First-principles data

a-GaZnO (Ga:Zn = 5:1), Ga atom (bonded to 4 O; to 5 O without the defect; 2.03 Å from the defect) at an O vacancy holding one H (charge +1; as H on metal; the missing O was bonded to 3 Ga; nearest metals Ga at 1.8 Å, Ga at 2.0 Å, Ga at 2.0 Å, Zn at 3.2 Å and Ga at 3.4 Å); HSE06 on r2SCAN geometries (remark: such values missed their lab check; a learned potential made the glass; includes a lasting rearrangement of the glass); quadrupole coupling C_Q of ⁷¹Ga 19.4 MHz